Calculated properties

- slab model of the tetragonal Hf0.5Zr0.5O2 (110) surface (P42/nmc, free-standing, 6 cation layers), indexed on a 3.6 × 3.6 × 5.2 Å cell, Hf and Zr in alternate planes, at -3% biaxial strain, bare: r2SCAN+rVV10 (remark: not checked against measurements; it may have no barrier to the lower form; only metastable) E_surf (mean of both faces, relative to the equally strained crystal) 2.0 J/m^2, E_rel (ref. bulk m-phase, P21/c, at zero strain) 697.2 meV per cation, excess energy over the most stable geometry identified for the same slab 122 meV per cation, abs(E_vac(top face) − E_vac(bottom face)) 0.00 eV